We ran PBE on Ga4As2NSb [Pm, #6] and found that its volume is 21.6 Å³ per atom.
We ran PBE on Ru9Pt [P-6m2, #187] (pressurized to 4.5 GPa) and found that its density of states within about 0.2 eV of the Fermi level is 0.857 states/eV per atom.